First-principles data

At the PET-OMat-S (machine-learned potential) level, tetragonal cobalt disilicide (CoSi2) [I4/mmm] shows a ΔE (vs. Cmce phase) of 307.2 meV per atom.

At the rigid-ion Morse (force field) level, α-cristobalite silica shows a ΔE (vs. Cmce phase) of -39.34 meV per atom.

According to rev-vdW-DF2, PbO [Fm-3m] has a ΔE (vs. Cmce phase) of 122.8 meV per atom.